First-principles data

We ran DD-r2SCAN on S substituting for O (SO) in monoclinic zirconia in P2_1/c (3-fold Zr-coordinated O site, mean distance 2.09 Å, total magnetic moment 0 μB for q = +2 and 1 μB for q = +1) (remark: it has rearranged away from the named sites; one charge is never the lowest (negative U)) and found that its transition level above valence band (+2/+1) is 2.99 eV and its transition level below conduction band (+2/+1) is 3.02 eV.
When (O2)_i in amorphous In–Ga–Zn–O (In:Ga:Zn = 1:3:6) (at a site next to a void, relaxing in charge state 0 to triplet O2 with one O–Zn bond of 2.43 Å and the other O not bonded to any metal, Fermi level at the CBM, relative to O2 gas) is calculated with DD-PBE0 (remark: a learned potential made the glass; not checked against measurements, and a related check on crystals missed; without dispersion; one site in one model), the formation energy (charge 0) is 0.99 eV, the formation energy (charge -1) is -0.42 eV and the formation energy (charge -2) is -1.22 eV.